First-principles data

PET-OMAD-S (machine-learned potential) gives trigonal Cd5 Pb1 Se6 (P3m1, No. 156) (+1.2% isotropic strain within the (0001) plane) a ΔE vs. the undeformed cell of 1.821 meV atom⁻¹ and a half-trace of the in-plane stress tensor (compression negative) of 0.819 GPa.
GFN1-xTB (tight binding) gives orthorhombic O8 Ti3 Zr1 (C222, No. 21) (+3% isotropic strain within the (010) plane) a ΔE vs. the undeformed cell of 11.67 meV atom⁻¹ and a half-trace of the in-plane stress tensor (compression negative) of 5.704 GPa.
PET-MAD-S 1.6+D3(BJ) (machine-learned potential) predicts that trigonal Pt1 S2 (P-3m1, No. 164) (uniaxial strain ε = +0.8% along [1-100]) (remark: doubtful: it relaxed to a cell whose proportions differ from the given one's by over 8%) has a ΔE vs. the undeformed cell of 0.541 meV atom⁻¹ and an axial stress under uniaxial loading (tensile positive) of 1.127 GPa.
rev-vdW-DF2 gives Ge2Bi2Te5 (R3m) (+2% biaxial strain in the (0001) plane) a ΔE vs. the undeformed cell of 5.244 meV atom⁻¹ and a half-trace of the in-plane stress tensor (compression negative) of 1.311 GPa.
Stillinger-Weber (force field) predicts that trigonal Hg1 S2 Zn1 (P3m1, No. 156) (-1% isotropic strain within the (11-20) plane) has a ΔE vs. the undeformed cell of 1.847 meV atom⁻¹ and a half-trace of the in-plane stress tensor (compression negative) of -1.321 GPa.
SevenNet-l3i5 (machine-learned potential) gives rhombohedral C2 N3 Zr5 (R-3m, No. 166) (-1.2% isotropic strain within the (0001) plane) a ΔE vs. the undeformed cell of 5.034 meV atom⁻¹ and a half-trace of the in-plane stress tensor (compression negative) of -5.398 GPa.
GFN1-xTB (tight binding) predicts that trigonal Mo1 S2 Se2 W1 (P3m1, No. 156) (-2% isotropic strain within the (0001) plane) has a ΔE vs. the undeformed cell of 9.077 meV atom⁻¹ and a half-trace of the in-plane stress tensor (compression negative) of -4.139 GPa.
SevenNet-0 (machine-learned potential) predicts that monoclinic Mo2 Si10 W3 (C2/m, No. 12) (uniaxial strain ε = +2% along [010]) has a ΔE vs. the undeformed cell of 2.633 meV atom⁻¹ and an axial stress under uniaxial loading (tensile positive) of 3.036 GPa.
DFT (PBEsol) predicts that orthorhombic Hf1 O3 Sr1 (Imma, No. 74) (uniaxial strain ε = +0.5% along [100]) has a ΔE vs. the undeformed cell of 0.215 meV atom⁻¹ and an axial stress under uniaxial loading (tensile positive) of 1.214 GPa.
PET-MAD-S 1.6 (machine-learned potential) gives orthorhombic Mo3 N2 Ti1 (Imm2, No. 44) (+2% isotropic strain within the (001) plane) a ΔE vs. the undeformed cell of 12.34 meV atom⁻¹ and a half-trace of the in-plane stress tensor (compression negative) of 7.889 GPa.
DFT (PBE) gives tetragonal Hf1 O8 Zr3 (P-4m2, No. 115) (uniaxial strain ε = -2% along [001]) a ΔE vs. the undeformed cell of 3.970 meV atom⁻¹ and an axial stress under uniaxial loading (tensile positive) of -5.528 GPa.
PET-OMAD-S (machine-learned potential) predicts that tetragonal Al1 In1 N3 Sc1 (I4mm, No. 107) (uniaxial strain ε = +2% along [110]) has a ΔE vs. the undeformed cell of 3.349 meV atom⁻¹ and an axial stress under uniaxial loading (tensile positive) of 4.692 GPa.
PET-OMat-S+D3(BJ) (machine-learned potential) predicts that orthorhombic Al1 As2 Ga2 P1 (Imm2, No. 44) (uniaxial strain ε = +2.4% along [001]) has a ΔE vs. the undeformed cell of 2.949 meV atom⁻¹ and an axial stress under uniaxial loading (tensile positive) of 1.875 GPa.
DFT (PBE) gives rhombohedral O2 Pb1 Sn1 (R3m, No. 160) (-3% isotropic strain within the (0001) plane) a ΔE vs. the undeformed cell of 11.74 meV atom⁻¹ and a half-trace of the in-plane stress tensor (compression negative) of -3.406 GPa.
Vashishta (force field) gives SiO2 (P6222) (-3% biaxial strain in the (10-10) plane) a ΔE vs. the undeformed cell of 7.578 meV atom⁻¹ and a half-trace of the in-plane stress tensor (compression negative) of -3.115 GPa.
SevenNet-l3i5 (machine-learned potential) predicts that ferroelectric orthorhombic HfO2 (+1.2% isotropic strain within the (001) plane) has a ΔE vs. the undeformed cell of 4.318 meV atom⁻¹ and a half-trace of the in-plane stress tensor (compression negative) of 4.932 GPa.
DFT (PBEsol) gives a sheet of WAsBr (+0.5% biaxial strain in its plane) a ΔE vs. the undeformed cell of 0.517 meV atom⁻¹ and a mean in-plane 2D stress (positive = tensile) of 0.603 N/m.
GFN1-xTB (tight binding) gives rock salt VC (Fm-3m, No. 225) (-1.6% isotropic strain within the (001) plane) a ΔE vs. the undeformed cell of 6.000 meV atom⁻¹ and a half-trace of the in-plane stress tensor (compression negative) of -7.790 GPa.
GFN1-xTB (tight binding) predicts that monoclinic Al1 In3 N4 (Pm, No. 6) (uniaxial strain ε = -1.5% along [010]) has a ΔE vs. the undeformed cell of 1.228 meV atom⁻¹ and an axial stress under uniaxial loading (tensile positive) of -1.419 GPa.
PBE+D3(BJ) predicts that trigonal In8 S2 Se3 Te3 (P3m1, No. 156) (sheared by +1.2% between the [11-20] and [0001] axes) has a ΔE vs. the undeformed cell of 0.130 meV atom⁻¹ and a tangential stress of 0.113 GPa.
DFT (PBEsol) predicts that a sheet of PbHgSe2 (+1.5% biaxial strain in its plane) has a ΔE vs. the undeformed cell of 3.383 meV atom⁻¹ and a mean in-plane 2D stress (positive = tensile) of 0.925 N/m.
PET-OMAD-S (machine-learned potential) gives monoclinic Cr1 O6 W1 (P21, No. 4) (sheared by +3.6% between the [001] and [100] axes) a ΔE vs. the undeformed cell of 2.738 meV atom⁻¹ and a tangential stress of 1.867 GPa.
DFT (PBEsol) gives GaAlSb2 (P3m1) (+1.5% uniaxial strain along [11-20]) a ΔE vs. the undeformed cell of 1.535 meV atom⁻¹ and an axial stress under uniaxial loading (tensile positive) of 1.164 GPa.
SevenNet-0 (machine-learned potential) predicts that monoclinic O4 Si1 Ti1 (P2, No. 3) (uniaxial strain ε = +1.5% along [010]) has a ΔE vs. the undeformed cell of 0.757 meV atom⁻¹ and an axial stress under uniaxial loading (tensile positive) of 0.957 GPa.